PBEsol (on a learned potential's structures, which DFT didn't relax again where its forces were small, with any size correction from that potential's own relaxations) run on calcite-type ScBO3, ion: H, by: interstitial, directions: 3 (remark: here with no correction for the supercell's size) finished: activation barrier for interstitial hydrogen migration in three dimensions = 1.09 eV
r2SCAN (on a learned potential's structures, which DFT didn't relax again where its forces were small, with any size correction from that potential's own relaxations) run on Ba2MgUO6 (space group Fm-3m), ion: H, by: interstitial, directions: 3 finished: activation barrier for interstitial hydrogen migration in three dimensions = 1.05 eV
r2SCAN+U (on a learned potential's structures, which DFT didn't relax again where its forces were small, with any size correction from that potential's own relaxations) run on GeVO4 (space group I4_1md, No. 109) finished: activation barrier for interstitial hydrogen migration in three dimensions = 1.36 eV
r2SCAN (on a learned potential's structures, which DFT didn't relax again where its forces were small, with any size correction from that potential's own relaxations) run on Ac4Al3CrO12 (space group P4/mmm) finished: activation barrier for interstitial hydrogen migration in three dimensions = 0.28 eV
r2SCAN (on a learned potential's structures, which DFT didn't relax again where its forces were small, with any size correction from that potential's own relaxations) run on SrLa2O4 (space group I-42d, No. 122) finished: activation barrier for interstitial hydrogen migration in three dimensions = 0.5 eV
r2SCAN+U (on a learned potential's structures, which DFT didn't relax again where its forces were small, with any size correction from that potential's own relaxations) run on hematite (Fe2O3), ion: H, by: interstitial, directions: 3 finished: activation barrier for interstitial hydrogen migration in three dimensions = 0.68 eV
r2SCAN (on a learned potential's structures, which DFT didn't relax again where its forces were small, with any size correction from that potential's own relaxations) run on double perovskite La2MgGeO6, ion: H, by: interstitial, directions: 3 finished: activation barrier for interstitial hydrogen migration in three dimensions = 0.47 eV
r2SCAN (on a learned potential's structures, which DFT didn't relax again where its forces were small, with any size correction from that potential's own relaxations) run on PrPaO4 (space group R-3m, No. 166), ion: H, by: interstitial, directions: 3 finished: activation barrier for interstitial hydrogen migration in three dimensions = 0.2 eV
r2SCAN (on a learned potential's structures, which DFT didn't relax again where its forces were small, with any size correction from that potential's own relaxations) run on SrO2 (space group I4/mmm, No. 139), ion: H, by: interstitial, directions: 3 (remark: here with no correction for the supercell's size) finished: activation barrier for interstitial hydrogen migration in three dimensions = 0.85 eV
r2SCAN (on a learned potential's structures, which DFT didn't relax again where its forces were small, with any size correction from that potential's own relaxations) run on Sr3AcMnFeTi2O12 (space group I4_1/amd, No. 141), ion: H, by: interstitial, directions: 3 finished: activation barrier for interstitial hydrogen migration in three dimensions = 0.3 eV
r2SCAN+U (on a learned potential's structures, which DFT didn't relax again where its forces were small, with any size correction from that potential's own relaxations) run on Ba2Nd2Fe4O11 (space group Cmmm, No. 65) finished: activation barrier for interstitial hydrogen migration in three dimensions = 1.18 eV
r2SCAN (on a learned potential's structures, which DFT didn't relax again where its forces were small, with any size correction from that potential's own relaxations) run on BaZn2O3 (space group Immm, No. 71) finished: activation barrier for interstitial hydrogen migration in three dimensions = 0.74 eV
r2SCAN (on a learned potential's structures, which DFT didn't relax again where its forces were small, with any size correction from that potential's own relaxations) run on Ba4Sc3TcO12 (space group Cmmm, No. 65) finished: activation barrier for interstitial hydrogen migration in three dimensions = 0.51 eV